Simulation summary

Within r2SCAN meta-GGA, MnB₄ (Immm, #71) is found to have a magnetic moment per atom of 0.00 Bohr magnetons per atom.
Tl₂ReI₄Cl₂ (C2/m, #12) was studied in r2SCAN+rVV10, where its magnetic moment per atom equals 0.00 Bohr magnetons per atom.
MgCr2O2(PO4)2 (P-1) was studied in r2SCAN+U, where its magnetic moment per atom equals 0.27 Bohr magnetons per atom.
Within r2SCAN meta-GGA, YMn4P2 (P42/mnm) is found to have a magnetic moment per atom of 0.00 Bohr magnetons per atom.
K₂Au₂NpTe₄ (C2/m, #12) was studied in r2SCAN+rVV10, where its magnetic moment per atom equals 0.38 Bohr magnetons per atom.
Na₅EuTaAs₄ (Cc, #9) was studied in r2SCAN+rVV10, where its magnetic moment per atom equals 0.64 Bohr magnetons per atom.
Ni₈Ga₂Al (Immm, #71) was studied in r2SCAN meta-GGA, where its magnetic moment per atom equals 0.18 Bohr magnetons per atom.
Within r2SCAN meta-GGA, Ta₄FeSi (P4/mcc, #124) is found to have a magnetic moment per atom of 0.00 Bohr magnetons per atom.